Compound & Space group & System & Functional & Remark & Result \\
\hline
adsorbed Si2H6 on β-Ga2O3(010) after fluorination to 2.9 terminal plus 8.7 bridging F per nm² & - & adsorbed as the whole molecule, 0.73 per square nanometre & r2SCAN+rVV10 & the surface is metastable, as it has a lower form; at best metastable, as a reacted form is lower in r2SCAN+rVV10 & adsorption-induced deformation energy of the surface 0.19 eV; energy cost of distorting the adsorbate from its free geometry to its adsorbed geometry 0.10 eV; interaction energy (E_int) of the distorted fragments, adsorbate and surface -1.22 eV; nonlocal correlation contribution to the adsorption energy (dispersion) -0.31 eV \\
F-43m InSb containing 4.5×10²⁰ cm⁻³ of Y_In defects (3.12% of In sites) & - & ordered doping with neutral centers, lattice parameters constrained to undoped r2SCAN+rVV10 values, excluding spin-orbit coupling & r²SCAN & not checked against measurements & conduction band velocity renormalization v/v_undoped at the nominal Fermi level for one electron per dopant (corrected for Brillouin-zone folding) 0.96; Bloch character of the unfolded conduction band at the filling level for one electron per dopant atom 92 %; projection of the conduction band onto Y atoms at the Fermi energy for one electron per dopant atom 1.5 %; host CB weight on the substitution site before doping (at EF for one electron per dopant) 1.7 % \\
fluorite CeO2 & - & point defect B(i) & r²SCAN & a lower state may be missing & no. of unpaired e⁻ (charge +3) 0.0; no. of unpaired e⁻ (charge +2) 1 \\
elementary step *Ti(CH3) → *Ti(CH2) + *H on the Si/Ti-terminated (131) facet of TiSi2 (C54 structure, a < b < c) & - & - & harmonic transition-state theory on rev-vdW-DF2 & this method missed its lab check on barriers & log10 kf(200 °C) in s⁻¹ 3.1; log10 kf(300 °C) in s⁻¹ 4.7; log10 kf(400 °C) in s⁻¹ 5.9; log10 of the reverse rate constant in s⁻¹ at 300 °C, per site at unit coverages 9.2 \\
HCOOH(ads) → CHOH(ads) + O(ads) on Mo(321) at a N(CH3)2 precoverage of 3.6 nm⁻² & - & in-plane cell area 1.11 nm² & harmonic transition-state theory on RPBE//rev-vdW-DF2 & - & log10 kf(200 °C) in s⁻¹ 9.2; log10 kf(300 °C) in s⁻¹ 9.9; log10 kf(400 °C) in s⁻¹ 10.4 \\
diamond cubic Si & Fd-3m & Sb(Si)-Si(i), m = 0 μB (q = +1) and 1 μB (q = 0), metastable geometry for q = +1 and 0 & HISS & from an extrapolated curve; such barriers missed their lab check, and real ones can be far lower & classical electron trapping barrier from configuration-coordinate potential energy curves, defect charge +1 before capture 0.16 eV \\
bare anatase TiO2(101) & - & C atom (bonded to 3 H and Si; one of 3 alike) of intact adsorbed SiMe3(OMe), coverage 0.86 per nm² & HSE06 ΔSCF on r2SCAN+rVV10 geometries & not checked against measurements & C 1s CLS relative to the C bound to 3 H and Si in gas-phase SiMe3(OMe) 0.26 eV \\
[Bi(NH3)3(H2O)5]³⁺ dissolved in water & - & dodecahedral, S = 0 & ωB97M-V/SMD//B3LYP-D4 with 12 explicit outer waters & - & total intrinsic atomic orbital (IAO) charge on the outer waters 0.45 e \\
cubic SrTiO3 & Pm-3m & point defect Re(Sr) & r2SCAN with HSE06 band edges & spin-orbit coupling matters here, and is left out; less sure for a partly filled d or f shell; a charge may not be stable; the host's gap is unsure & ε(4+/3+) − Ev 2.30 eV; Ec − ε(4+/3+) 1.03 eV; ε(3+/2+) − Ev 2.48 eV; Ec − ε(3+/2+) 0.85 eV \\
CH3C(CH3)NCCH2 adsorbed on Ni/Si-terminated NiSi(010) (axes b < a < c) & - & - & rev-vdW-DF2 & this method missed its lab check & formation energy taking CH4(g), NH3(g) and H2(g) as reference states 3.86 eV \\
third transition state in the aqueous oxidation of the Si-Si bond of SiF3-SiF3 (a cluster model of silicon) by H2O2 & - & 3 further explicit waters, etchant at 1 mol/L, multistep oxidation; at this point: H transfer & B3LYP-D4/C-PCM & - & Si-Si bond distance (bond to the leaving group) 2.338 angstrom; imaginary-mode frequency νi (magnitude) 402 1/cm \\
CdSe & F-43m & in tension along [110], other stresses relaxed & r²SCAN & - & ρv² of the slowest elastic wave at 17.5% elongation 1.4 GPa \\
wurtzite GaN & P63mc & Mn on Ga's site next to S on N's site, charge +1, Cs symmetry, local vibrational mode: the 2nd highest of 3, in a phonon gap & RPBE at r2SCAN's lattice & its lab check passed, but had no case like this & harmonic frequency 393 1/cm \\
non-crystalline In–Ga–Zn oxide with [In]:[Ga]:[Zn] = 2:1:3 & - & O atom (neighbours Zn at 1.92 Å (which has 4 O), In at 2.10 Å (6 O), In at 2.15 Å (6 O), In at 2.25 Å (6 O)), defect-free, quenched sample 1, rearranged to a lower-energy structure, broadened by 1 eV, energy axis aligned to the experimental ZnO peak & r2SCAN with a full core hole & not checked against measurements; a learned potential made the glass & O K-edge absorption intensity at the top of peak 1 of 2 (as a cross section) 1.07 Mb; maximum cross-section σ_max of O K-edge absorption peak 2 of 2 0.72 Mb \\
InGaZnO4 (amorphous) & - & In atom (bonded to 5 O; 3.93 Å from the defect) at an O vacancy with one H 2.3 Å away (charge -1; as H on metal; the missing O was bonded to 1 In and 2 Ga; the metals nearest to the vacant site are Ga at 1.5 Å, Zn at 1.6 Å, Zn at 2.3 Å, Ga at 2.5 Å and Ga at 3.0 Å) & r²SCAN & such values missed their lab check, which had only other elements; a learned potential made the glass; metals trap two of the electrons, and in HSE06 such forms are almost never as stable as charge +1 & quadrupole coupling constant C_Q of ¹¹⁵In 210 MHz; asymmetry parameter η of the electric field gradient tensor 0.62 \\
reactant complex of the gas-phase ligand exchange Rh(C2H4)2(acac) + AlCl3 → Rh(C2H4)2Cl + Al(acac)Cl2 & - & singlet; acac: acetylacetonate & r2SCAN-D4//ωB97X-D3(BJ) & not checked against measurements & ΔH(298 K) relative to separated reactants -130.5 kJ/mol \\
amorphous ternary oxide containing indium and gallium in a mole ratio of 1 to 1 & - & O atom (bonded to 2 In and 1 Ga; 3.41 Å from the defect) at an O vacancy (charge +2; the missing O was bonded to 1 In and 2 Ga; nearest metals In at 2.4 Å, Ga at 2.9 Å, In at 3.3 Å, Ga at 3.4 Å and Ga at 3.5 Å) & r²SCAN & not checked against measurements; a learned potential made the glass; includes a lasting rearrangement of the glass; without the cell's charged background, about 0.2 eV higher per unit of positive charge; with the core hole its sign may differ & O 1s XPS binding energy shift (initial-state approximation) referenced to the mean of all O sites in the defect-free film -0.22 eV; change in the atom's initial-state O 1s binding energy on introducing the defect -0.23 eV \\
an extra Sb atom in amorphous La2O3 & - & charge +5, Fermi level at mid-gap, mean over cells' lowest sites & HSE06 on r2SCAN geometries & not checked against measurements; a learned potential made the glass; charge or spin leaves the guest in some cells; an electronic state is unsure; the glass settled further in some cells; this method may prefer other sites & solution energy relative to a free antimony atom -1.18 eV \\
gas-phase ligand exchange between Ta(CH3)3Br2 and Al(CH3)3 to form Ta(CH3)4Br and Al(CH3)2Br & - & - & ωB97M-V//ωB97X-D3(BJ) & not checked against measurements & enthalpy change of the reaction at 298 K 13.0 kJ/mol; Gibbs free energy of reaction at 100 °C and 1 bar 5.5 kJ/mol; Gibbs free energy of reaction at 200 °C and 1 bar 3.2 kJ/mol; Gibbs free energy of reaction at 300 °C and 1 bar 0.9 kJ/mol; Gibbs free energy of reaction at 400 °C and 1 bar -1.5 kJ/mol \\
non-crystalline In–Ga–Zn oxide with [In]:[Ga]:[Zn] = 1:1:2 & - & O vacancy with one H 3.4 Å away (charge 0; as H on metal; the missing O was bonded to 1 Ga and 3 Zn; the metals nearest to the vacant site are Zn at 1.8 Å, Ga at 1.8 Å, Zn at 2.9 Å, Zn at 3.4 Å and Zn at 3.4 Å) & LAK on r2SCAN geometries & not checked against measurements; a learned potential made the glass; this form is never the stable one in HSE06 & square root of the second central moment of the full EPR spectrum due to In, Ga and H hyperfine interactions 37.4 mT; root-mean-square width of the entire electron spin resonance spectrum arising from indium, gallium and hydrogen hyperfine interactions (neglecting the nucleus that broadens it most) 6.2 mT; spin participation number divided by the number of atoms in the cell (N ≈ 160) 0.048 \\
gaseous AlF3(py) & - & name: trifluoro(pyridine)aluminium & binary-encounter-Bethe (BEB) theory on G0W0 levels//ωB97X-D3(BJ) & not checked against measurements & Maxwell-averaged electron ionisation rate coefficient ⟨σv⟩ at Te = 2 eV 1.5e-16 m³/s; Maxwell-averaged electron ionisation rate coefficient ⟨σv⟩ at Te = 3 eV 1.7e-15 m³/s; Maxwell-averaged electron ionisation rate coefficient ⟨σv⟩ at Te = 5 eV 1.5e-14 m³/s; Maxwell-averaged electron ionisation rate coefficient ⟨σv⟩ at Te = 10 eV 9.5e-14 m³/s \\
bare W(110) & - & surface W atom (bonded to 10 W, and to Cl of the adsorbate; level with the adsorbate-free surface's top heavy atom; one of 3 alike) beside the adsorbed product of the step AlCl3 → AlCl2* + Cl*, coverage 0.88 per nm² & RPBE ΔSCF on r2SCAN+rVV10 geometries & its lab check passed, but had no case like this; the product may have lower forms & binding energy of the W 4f7/2 photoemission line (zero at the Fermi level, calibrated using one measured line) 31.24 eV; W 4f7/2 BE shift from the substrate signal -0.15 eV \\
P-doped 2H-MoSe2 (P63/mmc) with 1% of Se sites substituted (3.2×10²⁰ cm⁻³) & - & layered bulk, neutral dopants in a periodic supercell, undoped r2SCAN+rVV10 lattice parameters, without SOC & TASK on r2SCAN+rVV10 geometries & not checked against measurements & valence band maximum relative to the Fermi level in the undoped crystal with the same hole density and a uniform neutralising background 0.190 eV \\
HfSiO4 & I41/amd & N on O's site next to N on O's site, charge +1, spin 1/2, about C1 symmetry, nucleus: Hf with 6 O at 2.04 to 2.40 Å and 2 N at 2.14 to 2.25 Å, 2.14 Å from the atom with the most spin & HSE & a lower, rearranged state exists; the isotropic part lacks core polarization & principal component of A(¹⁷⁷Hf) with the smallest absolute value -8.50 MHz; ¹⁷⁷Hf principal hyperfine coupling constant (middle by magnitude) -15.5 MHz; largest-magnitude principal value of the ¹⁷⁷Hf hyperfine tensor -15.9 MHz \\
pre-reaction complex of the gas-phase ligand exchange Al(C2H5)2Cl + Zn(C2H5)2 → Al(C2H5)3 + Zn(C2H5)Cl & - & in the singlet electronic state & ωB97X-D3(BJ) & - & r(Al–Cl) of the scissile bond 2.13 angstrom; Mayer bond index of the Al-Cl bond that the reaction cleaves 1.11; r(Zn–C) of the scissile bond 2.13 angstrom; Mayer bond index of the Zn-C bond that the reaction cleaves 0.55; aluminum–carbon distance for the bond that the reaction forms 2.15 angstrom; Mayer bond order of the Al–C bond formed in the reaction 0.53 \\
the second transition state in the aqueous cleavage of the In-O bond of InCl2(H2O)-OIn(OH)2(H2O) (a cluster model of In2O3) by H3PO4 & - & 3 further explicit waters, etchant at 1 mol/L, a path on which the metal first binds the new group; at this point: In-O breaks and H transfer & ωB97M-V/SMD//B3LYP-D4 & - & Wiberg bond index (WBI) for the In-O bond to the departing group 0.16; IAO partial charge of the central In 1.30 e; IAO charge q(O) of the leaving atom -0.76 e \\
Ni & Fm-3m & surface step with line direction [011] on the (100) plane, vicinal (5 -1 1), 6.1 Å terraces, step height 1 ML, no reconstruction, Ni site with CN = 10 for r_cut = 2.94 Å & GGA-PBEsol & - & outward displacement from the bulk position normal to the vicinal surface 0.07 angstrom; mean bond strain with respect to the bulk crystal -0.2 %; centre of the occupied d band (εd − EF) -1.90 eV; local magnetic moment 0.67 μ_B \\
amorphous ternary oxide containing indium and gallium in a mole ratio of 1 to 5 & - & O atom (bonded to 3 Ga at 1.84 to 2.25 Å), melt-quench model no. 6, without defects & HSE06 on r2SCAN geometries & such values missed their lab check; a learned potential made the glass & ¹⁷O C_Q 5.68 MHz \\
Ti_Si with additional H near the interface of HfO2/SiO2 on strained Si0.75Ge0.25(001) (strained to Si) & - & Si0.75Ge0.25 side, 3.2 Å from interface 1, i.e. the upper (001) face of Si0.75Ge0.25 meeting SiO2 & HSE & one site in one model; the passivant doesn't stay bonded at the defect; this method missed its lab check & A_iso(47Ti) of the atom with the highest spin population, q = 0 13.4 MHz \\
additional C atom in a-Ta50C25N25 & - & one cell, ground-state site, nearest neighbors Ta at 2.21, 2.22, 2.30, 2.30, 2.31 and 2.35 Å & r²SCAN & a learned potential made the glass & lowest of the three local vibrational mode (LVM) frequencies of C in the frozen host 503 1/cm; frequency of the second-lowest of the three carbon vibrational modes with the host held fixed 578 1/cm; highest of the three C vibrational frequencies with host atoms fixed 611 1/cm \\
additional He atom in a-Ti42Si8N50 & - & averaged over supercells, no ZPE correction & PBEsol on rescaled r2SCAN geometries & not checked against measurements; a cell of the glass isn't fully settled; the settled glass's own saddles weren't calculated, which makes the barrier unsure; for H in metallic glasses such barriers are mostly above the measured ones; a learned potential made the glass & permeation activation energy E_perm per helium atom, from the gas phase 2.41 eV \\
amorphous Ga-Zn oxide (Ga:Zn = 1:5) & - & Zn atom (bonded to 4 O; 3.83 Å from the defect) at interstitial H (charge +1; as a hydroxyl; nearest metals Zn at 2.5 Å, Zn at 2.5 Å, Ga at 2.7 Å, Zn at 2.9 Å and Zn at 3.3 Å) & LAK on r2SCAN geometries & such values missed their lab check; a learned potential made the glass; the sign means little, as η is near 1 & ⁶⁷Zn quadrupolar coupling constant C_Q -18.0 MHz \\